Calculated properties

r²SCAN+rVV10 run on perovskite SrHfO3 with 2 substitutional Bi_Sr and 1 V_Sr in 8 formula units, lowest arrangement found, stress-free, space group Pm (remark: not checked against measurements) finished: proportion of the valence band edge derived from oxygen states = 0.80, proportion of the valence band edge derived from bismuth states = 0.16, fraction of Bi character at the bottom of the conduction band = 0.53, fraction of O character at the bottom of the conduction band = 0.32, fraction of Hf character at the bottom of the conduction band = 0.10, fraction of Sr character at the bottom of the conduction band = 0.05
r²SCAN+rVV10 run on rutile TiO2 with 1 Ti replaced by Gd and 1 O by F in a supercell of 16 formula units, lowest arrangement found, stress-free, space group Cm (remark: not checked against measurements; the rutile cell can't hold a distortion that may lower it; 4f levels left out) finished: proportion of the valence band edge derived from oxygen states = 0.98, fraction of Ti character at the bottom of the conduction band = 0.96
r²SCAN+rVV10 run on anatase TiO2 with 1 B for Ti and 1 interstitial H in 16 formula units, lowest arrangement found, stress-free, space group P1 (remark: not checked against measurements) finished: proportion of the valence band edge derived from oxygen states = 0.96, fraction of Ti character at the bottom of the conduction band = 0.97
r²SCAN+rVV10 run on perovskite SrTiO3 with 1 Pb for Sr in 8 formula units, stress-free, space group R3 (remark: not checked against measurements) finished: proportion of the valence band edge derived from oxygen states = 0.97, fraction of Ti character at the bottom of the conduction band = 0.92, fraction of O character at the bottom of the conduction band = 0.05